First-principles data

1. Cu₂GaRuSc₄ (No. 166): PET-OMAD-S (machine-learned potential) (remark: without LO-TO splitting) highest Γ-point phonon frequency 251 cm^-1
2. TiPd5Cu2 (I4/mmm): PBEsol (remark: without LO-TO splitting) highest Γ-point phonon frequency 232 cm^-1
3. C₂GaGeHf₄ (No. 187): MACE-MPA-0 (machine-learned potential) (remark: without LO-TO splitting) highest Γ-point phonon frequency 452 cm^-1
4. Co₂Hf₃Rh (No. 65): SevenNet-l3i5 (machine-learned potential) (remark: without LO-TO splitting) highest Γ-point phonon frequency 158 cm^-1
5. CNTaW (No. 187): PET-OMAD-S (machine-learned potential) (remark: without LO-TO splitting) highest Γ-point phonon frequency 731 cm^-1
6. Al₅Mn (No. 189): PBEsol (remark: without LO-TO splitting) highest Γ-point phonon frequency 420 cm^-1
7. Al₂Co₃Mo (No. 123): PET-OMat-S (machine-learned potential) (remark: without LO-TO splitting) highest Γ-point phonon frequency 374 cm^-1
8. Hf₃OZn (No. 63): MACE-MPA-0 (machine-learned potential) (remark: without LO-TO splitting) highest Γ-point phonon frequency 333 cm^-1
9. MnRuCoSn (F-43m): MACE-MPA-0 (machine-learned potential) (remark: without LO-TO splitting) highest Γ-point phonon frequency 209 cm^-1
10. ZrAu2Ga (Fm-3m): PBEsol+SOC (remark: without LO-TO splitting) highest Γ-point phonon frequency 144 cm^-1
11. Al₂CoNi₂ (No. 139): MACE-MPA-0 (machine-learned potential) (remark: without LO-TO splitting) highest Γ-point phonon frequency 310 cm^-1
12. AlLa₆Te₂ (No. 189): PET-MAD-S 1.6 (machine-learned potential) (remark: without LO-TO splitting) highest Γ-point phonon frequency 258 cm^-1